First-principles data

r2SCAN+rVV10 gives potassium thallium vanadium selenide (KTl2VSe4) in I-42m a m*_DOS (electrons) of 4.4 m_0, an electron effective density of states (Nc) at room temperature of 2.3e+20 per cm³, an energy offset of the second conduction band from the first of 0.00 eV, a hole mass of 0.70 m_0, a m*_DOS,h of 1.6 m_0 and an effective density of states in the valence band at room temperature of 5e+19 per cm³. r2SCAN+rVV10 predicts that BaPTe3 in P21/c has a m*_DOS (electrons) of 1.7 m_0, an electron effective density of states (Nc) at room temperature of 5.7e+19 per cm³, an energy offset of the second conduction band from the first of 0.08 eV, a hole mass of 1.4 m_0, a m*_DOS,h of 2.0 m_0 and an effective density of states in the valence band at room temperature of 7e+19 per cm³. r2SCAN+U predicts that FeSc(AsO4)2 in I-4m2 has a m*_DOS (electrons) of 13 m_0, an electron effective density of states (Nc) at room temperature of 1.2e+21 per cm³, an energy offset of the next same-spin conduction band of 0.01 eV, a hole mass of 2.8 m_0, a m*_DOS,h of 4.2 m_0 and an effective density of states in the valence band at room temperature of 2.2e+20 per cm³. r2SCAN gives MgHg2F6 in P42/mnm a m*_DOS (electrons) of 0.47 m_0, an electron effective density of states (Nc) at room temperature of 8e+18 per cm³, an energy offset of the second conduction band from the first of 1.35 eV, a hole mass of 3.0 m_0, a m*_DOS,h of 12 m_0 and an effective density of states in the valence band at room temperature of 1.1e+21 per cm³. r2SCAN predicts that Hf2Ru3Sb2 in R3m has a m*_DOS (electrons) of 12 m_0, an electron effective density of states (Nc) at room temperature of 1e+21 per cm³, an energy offset of the second conduction band from the first of 0.00 eV, a hole mass of 0.39 m_0, a m*_DOS,h of 0.76 m_0 and an effective density of states in the valence band at room temperature of 1.6e+19 per cm³. r2SCAN+U gives inverse spinel Fe2NiO4 in P4_122 a m*_DOS (electrons) of 5.9 m_0, an electron effective density of states (Nc) at room temperature of 3.6e+20 per cm³, an energy offset of the next same-spin conduction band of 0.00 eV, a separation between the spin-up and spin-down conduction band minima of 0.35 eV, a hole mass of 1.7 m_0 and a m*_DOS,h of 1.2 m_0. r2SCAN predicts that potassium neodymium dysprosium oxide (K3NdDy2O6) in C2/m has a m*_DOS (electrons) of 1.4 m_0, an electron effective density of states (Nc) at room temperature of 4.2e+19 per cm³, an energy offset of the second conduction band from the first of 0.71 eV, a hole mass of 2.7 m_0, a m*_DOS,h of 4.9 m_0 and an effective density of states in the valence band at room temperature of 2.7e+20 per cm³. r2SCAN+rVV10 gives C12H14N4O5 in P-1 a m*_DOS (electrons) of 16 m_0, an electron effective density of states (Nc) at room temperature of 1.5e+21 per cm³, an energy offset of the second conduction band from the first of 0.01 eV, a hole mass of 9.9 m_0, a m*_DOS,h of 9.1 m_0 and an effective density of states in the valence band at room temperature of 6.9e+20 per cm³. r2SCAN+rVV10 gives Tb2GeBr2 in P-3m1 a m*_DOS (electrons) of 1.0 m_0, an electron effective density of states (Nc) at room temperature of 2.6e+19 per cm³, an energy offset of the second conduction band from the first of 2.50 eV, a hole mass of 1.1 m_0, a m*_DOS,h of 2.3 m_0 and an effective density of states in the valence band at room temperature of 9e+19 per cm³. r2SCAN gives PdRaPoO6 in P312 a m*_DOS (electrons) of 1.9 m_0, an electron effective density of states (Nc) at room temperature of 6.6e+19 per cm³, an energy offset of the second conduction band from the first of 0.65 eV, a hole mass of 6.8 m_0, a m*_DOS,h of 13 m_0 and an effective density of states in the valence band at room temperature of 1.1e+21 per cm³. r2SCAN gives Bi4O5Br2 in P21 a m*_DOS (electrons) of 0.70 m_0, an electron effective density of states (Nc) at room temperature of 1.5e+19 per cm³, an energy offset of the second conduction band from the first of 0.17 eV, a hole mass of 9.6 m_0, a m*_DOS,h of 12 m_0 and an effective density of states in the valence band at room temperature of 1.1e+21 per cm³. r2SCAN+rVV10 gives indium aluminum sulfide (InAlS2) in C2/c a m*_DOS (electrons) of 0.27 m_0, an electron effective density of states (Nc) at room temperature of 3.6e+18 per cm³, an energy offset of the second conduction band from the first of 2.65 eV, a hole mass of 0.42 m_0, a m*_DOS,h of 1.4 m_0 and an effective density of states in the valence band at room temperature of 4.4e+19 per cm³.